Computed values

DFT (PBEsol) run on K8TiPbO8 in P1 finished: mean separation ⟨d⟩ between titanium and its 4 closest neighbors = 1.839 angstrom
DFT (PBEsol) run on Na₈TiSiO₈ in P1 finished: mean separation ⟨d⟩ between titanium and its 4 closest neighbors = 1.824 angstrom
PBE+D3(BJ) run on Hf₂ZrTiN₄Br₄ in Fmm2 finished: mean separation ⟨d⟩ between titanium and its 4 closest neighbors = 2.020 angstrom
DFT (PBEsol) run on GeTiN₂O in P2₁ finished: mean separation ⟨d⟩ between titanium and its 4 closest neighbors = 1.882 angstrom
DFT (PBE) run on TiGeSi₂N₄O₂ in P1 finished: mean separation ⟨d⟩ between titanium and its 4 closest neighbors = 1.890 angstrom
DFT (PBEsol) run on TiSiN2O in Cc finished: mean separation ⟨d⟩ between titanium and its 4 closest neighbors = 1.883 angstrom
DFT (PBE) run on HfTiSi₈C₁₀ in Cm finished: mean separation ⟨d⟩ between titanium and its 4 closest neighbors = 2.042 angstrom, mean separation ⟨d⟩ between hafnium and its 4 closest neighbors = 2.138 angstrom